Calculated properties

Formula & Symmetry & Theory & Result \\
\hline
LiNiN & Pmc2$_1$, no. 26 & r2SCAN & mean atomic volume 12.7 Å³ per atom \\
BaGa$_2$O$_4$ & Cm, no. 8 & HSE06 & ΔH$_f$ -2.24 eV atom⁻¹ \\
HgTeO$_3$ & Aem2, no. 39 & r²SCAN, of the electrons alone, at long wavelengths & n$_{max}$ − n$_{min}$ 0.251; refr. index 2.402 \\
Ti2TaS3 & P-6m2 & r2SCAN & ΔH$_f$ -1.36 eV atom⁻¹ \\